Simulation summary

| compound | space group | theory | remark | result |
|---|---|---|---|---|
| MgCa4O5 (magnesium calcium oxide) | #87 | GGA-PBEsol | - | compression modulus 120 GPa |
| GdSc5TeO12 | #1 | GGA-PBEsol | - | average nearest-neighbor distance around Sc (CN = 7) 2.216 angstrom |
| ZrTaW2Ge2 (zirconium tantalum tungsten germanide) | #99 | GGA-PBEsol | without LO-TO splitting | highest phonon wavenumber at q = 0 (without LO–TO splitting) 266 cm^-1 |
| ilmenite-type ZnGeO3 | R-3 | GW (G₀W₀@HSE06) | - | calculated lowest direct bandgap 5.489 eV |